trigonal ordered In₀.₅Ga₀.₅P (space group P3m1); r2SCAN; volume 23.1 Å³ per atom